Computed values

## decomposition of SiHCl3* to SiCl3* + H* on the Ni/Si termination of NiSi(111) in the presence of preadsorbed nickel (7.8 atoms/nm²), 1.16 nm² cell
rev-vdW-DF2 results
remark: this method missed its lab check on clean surfaces' barriers; no saddle, as the path falls straight to the products
Ea,app along the proposed path (gas-phase reactant as reference): -1.49 eV

## reaction Mo((CH3)3CN)2(N(CH3)2)2* → Mo((CH3)3CN)2(N(CH3)2)* + N(CH3)2* on Si-terminated tetragonal MoSi2(112) precovered with 19.4 Mo per nm², 1.65 nm² cell
r²SCAN+rVV10//rev-vdW-DF2 results
remark: the same calculation in rev-vdW-DF2 missed its lab check on clean surfaces' barriers; no saddle, as the path falls straight to the products
Ea,app along the proposed path (gas-phase reactant as reference): -6.93 eV

## reaction Al(CH3CH(CH2)CH3)3* → Al(CH3CH(CH2)CH3)2* + CH3CH(CH2)CH3* on Al-terminated D023-ZrAl3(110)
optB88-vdW//rev-vdW-DF2 results
remark: the same calculation in rev-vdW-DF2 missed its lab check; no saddle, as the path falls straight to the products; a reactant or product has no intact minimum
Ea,app along the proposed path (gas-phase reactant as reference): -1.57 eV

## reaction Ir(C2H4)2(acac)* → Ir(C2H4)(acac)* + C2H4* on Ir(111) precovered with 6.2 CH3 per nm², 1.61 nm² cell, acac: acetylacetonate
RPBE//rev-vdW-DF2 results
remark: a lower path may have been missed; no saddle was found on the path
Ea,app along the proposed path (gas-phase reactant as reference): 4.93 eV